Computed values

compound & case & method & remark & result \\
\hline
gaseous Mo(PH3)⁻ & in loosely held pieces, anion of: (phosphine)molybdenum & ωB97M-V//ωB97X-D3(BJ) & - & 2S+1 (ground state) 6 \\
gaseous Mn(CF3)(CO)5⁺ & cation of: pentacarbonyl(trifluoromethyl)manganese & ωB97M-V//ωB97X-D3(BJ) & - & 2S+1 (ground state) 2 \\
gaseous Mo(C2Me2)(CO)5⁻ & in loosely held pieces, anion of: (2-butyne)pentacarbonylmolybdenum & ωB97M-V//ωB97X-D3(BJ) & - & 2S+1 (ground state) 2 \\
gaseous Mo(EtCp)2 & - & ωB97M-V//ωB97X-D3(BJ) & - & multiplicity of the electronic ground state 3 \\
gaseous VCl3I & - & ωB97M-V//ωB97X-D3(BJ) & - & multiplicity of the electronic ground state 2 \\
gaseous WCl5(py)⁻ & anion of: pentachloro(pyridine)tungsten & ωB97M-V//ωB97X-D3(BJ) & - & 2S+1 (ground state) 3 \\
gaseous Cu(P(CH2)(CH3)2)Cp & - & ωB97M-V//ωB97X-D3(BJ) & - & multiplicity of the electronic ground state 2 \\
gaseous Fe(OAc)3⁺ & cation of: tris(acetato)iron & ωB97M-V//ωB97X-D3(BJ) & - & 2S+1 (ground state) 3 \\
gaseous Ru((CH3)3CNH)F4 & - & ωB97M-V//ωB97X-D3(BJ) & - & multiplicity of the electronic ground state 2 \\
gaseous Fe(C2Me2)(CO)4⁺ & cation of: (2-butyne)tetracarbonyliron & ωB97M-V//ωB97X-D3(BJ) & - & 2S+1 (ground state) 2 \\
gaseous Mo(CH3)2Cl2 & - & ωB97M-V//ωB97X-D3(BJ) & - & multiplicity of the electronic ground state 3 \\
gaseous W(NH2)4Br & - & ωB97M-V//ωB97X-D3(BJ) & - & multiplicity of the electronic ground state 2 \\
gaseous Cu(SiCl3)(dmap) & dmap: 1-dimethylamino-2-propoxide & ωB97M-V//ωB97X-D3(BJ) & - & multiplicity of the electronic ground state 2 \\
gaseous Co(EtCp)(OH)⁺ & cation of: (ethylcyclopentadienyl)(hydroxo)cobalt & ωB97M-V//ωB97X-D3(BJ) & a ground state's spin is unsure & 2S+1 (ground state) 1 \\
gaseous RhBrCl2 & - & ωB97M-V//ωB97X-D3(BJ) & a ground state's spin is unsure & multiplicity of the electronic ground state 1 \\
gaseous CoCp(PMe3)⁻ & anion of: (cyclopentadienyl)(trimethylphosphine)cobalt & ωB97M-V//ωB97X-D3(BJ) & more diffuse functions might bind the anion more; the ion is at best metastable & 2S+1 (ground state) 2 \\